DFT results

Tb2ScNi2 in R-3, No. 148 by DFT (r2SCAN) => formation energy -0.34 eV atom⁻¹
KHg2InS4 in I222 by DFT (r2SCAN) => formation energy -0.70 eV atom⁻¹
Ta2Te3(10-17) slab in R-3m, No. 166 by DFT (r2SCAN) => surface energy γ 0.12 J m⁻²
LiBaCuS2(102) slab in Fddd, No. 70 by DFT (r2SCAN) => surface energy γ 0.50 J m⁻²